Simulation summary

With TASK, we obtain for C on O's site with added H near the interface of amorphous Al2O3 on bixbyite In2O3(001) (6.2 Å into the bixbyite In2O3 from interface 1) (remark: one site in one model; the passivant doesn't stay bonded at the defect; includes a wider rearrangement of the stack; an unsure charge correction; its depth differs with its charge; the same calculation in HSE06 missed its lab check) a position of the +7/+5 defect level above the bixbyite In2O3 valence band maximum of 1.29 eV and a position of the +5/+3 defect level above the bixbyite In2O3 valence band maximum of 1.42 eV.